Simulation summary

Within PBEsol, Hf2LaN3 (Immm, orthorhombic) is found to have a bulk modulus of 194 GPa.
Sr23SnW7MoO48 (P-1) was studied in r2SCANh, where its energy of formation equals -2.90 eV/atom.
LaRbTe3Zn (C2/m, monoclinic) was studied in r2SCAN, where its net moment equals 0.00 μB/atom.
BaC3O6Zr6 (P-31m, trigonal) was studied in PBEsol, where its volume equals 15.3 Å³/atom.
Ag8Mn7ThF48 (P-1) was studied in HSE06 (remark: the magnetic order is undecided), where its net moment equals 0.20 μB/atom.
Within r2SCAN+rVV10, As6Ca20HgPbSe18Sn6 (P-3m1, trigonal) is found to have an energy of formation of -1.74 eV/atom.
FeO (Immm) was studied in r2SCAN+U (remark: the magnetic order is undecided), where its net moment equals 0.00 μB/atom.
Ba3Cs2Mo3O20Re2 (I-4, tetragonal) was studied in r2SCAN, where its elongation of the equilibrium shape equals 1, its flatness of the equilibrium shape equals 5.68, its share of the equilibrium shape on its main form of face equals 72 % and its formation energy of a 5 nm particle equals -2.419 eV per atom.
Within r2SCAN, CuInLiS4Tl (I-4, tetragonal) is found to have a volume of 22.5 Å³/atom.
Within HSE06, BaO4Tm2 (Pnma, orthorhombic) (remark: 4f levels left out) is found to have a calculated least direct gap of 4.81 eV and a calculated band gap with spin-orbit coupling of 4.79 eV.
A (001) slab of AgAl4Ga7Ti4 (P-42m, tetragonal) was studied in r2SCAN, where its surface energy equals 1.45 J/m2.
Within r2SCAN, Mg11S16ScZn4 (I4/mmm, tetragonal) is found to have a net moment of 0.00 μB/atom.
CsNb3O8 (P-1) was studied in HSE06, where its calculated least direct gap equals 4.05 eV and its density equals 4.27 g/cm³.
Measurements on FeSe2 (orthorhombic, Pnnm) find a band gap of 1.0 eV. Within HSE06, FeSe2 (P21/c, monoclinic) is found to have a calculated band gap of 1.76 eV.
A (110) slab of Cu2La2O7Sr (I4mm, tetragonal) was studied in r2SCAN, where its ionization energy equals 5.46 eV.
CSb2Zr2 (P63/mmc, hexagonal) was studied in r2SCAN, where its volume equals 23.1 Å³/atom.